First-principles data

Q: What does ωB97X-D3(BJ) give for an intermediate minimum on the potential energy surface for the gas-phase ligand exchange ScCl3 + In(CH3)3 → Sc(CH3)Cl2 + In(CH3)2Cl (S = 0, new bonds formed and old bonds not yet broken)?
A: The distance between the Sc and Cl atoms whose bond is broken in the reaction is 2.38 angstrom, the Sc–Cl Mayer BO (bond cleaved in the reaction) is 0.79, the distance between the In and C atoms whose bond is broken in the reaction is 2.33 angstrom, the In–C Mayer BO (bond cleaved in the reaction) is 0.42, the Sc–C distance (bond formed in the reaction) is 2.26 angstrom and the scandium-carbon bond order from Mayer analysis for the bond that the reaction forms is 0.69.